Calculations on W substituting for Na (site 1 of 2) in C14 Laves phase Na2Ba [P63/mmc] (1 in 24) with r2SCAN+SOC yield a substitution energy of 5.95 eV.